According to r2SCAN, BaSr3Ti4O12 (I4mm) has a formation energy of -3.44 eV/atom.

According to r2SCAN, Sc2Mg3Hg3 (R3m) has a formation energy of -0.37 eV/atom.

According to r2SCAN+rVV10, the yttrium zirconium nitride YZr<sub>4</sub>N<sub>6</sub> (Cmcm) has a formation energy of -1.99 eV/atom.

At the r2SCAN level, the yttrium copper germanide Y<sub>2</sub>CuGe (Amm2) shows a formation energy of -0.66 eV/atom.